| Crystal | Space group | System | Functional | Result |
|---|---|---|---|---|
| CaInSCl | R3m | - | rVV10 | direction-averaged hole mass mh (harmonic mean) 0.657 mₑ; Hill shear modulus 11.59 GPa; isotropic Young's modulus in the Voigt–Reuss–Hill (VRH) scheme 30.01 GPa; elastic stiffness coefficient c11 50.11 GPa; elastic stiffness coefficient c12 17.72 GPa |
| B19 TiPd | Pmma | - | MACE-MPA-0 (machine-learned potential) | lowest ω_opt(Γ) (< 0 if imaginary) 76.14 cm-1 |
| SrCaGe2TeS3 | Pm | - | LDA | direction-averaged hole mass mh (harmonic mean) 1.253 mₑ |
| Pd2Ga2Ge | P-3m1 | - | HISS | average volume per atom 16.4 Å^3/atom |
| InAlAsSb | Pmm2 | - | HSE06 | a-axis length 4.317 angstrom; unit-cell edge length b 4.337 angstrom; c-axis length 12.21 angstrom; ρ 4.917 g cm⁻³; mean NN distance 2.619 angstrom |
| AgCuAsO4 | I-4 | +3% shear strain between [100] and [001] | r2SCAN | mean NN distance 1.829 angstrom; longest O bond length in the first coordination shell 1.701 angstrom |
| BaAu2O2 | I41/amd | - | r2SCAN+D3(BJ)-ATM | direction-averaged hole mass mh (harmonic mean) 0.447 mₑ |
| Ba4Se3Te | I4/mmm | -0.5% uniaxial deformation along [110] | PBEsol | calculated energy gap 1.68 eV |